First-principles data

C2 Hf1 Zr1 [P4/mmm]
functional: PET-OMat-S (machine-learned potential)
volume: 12.8 Å³ per atom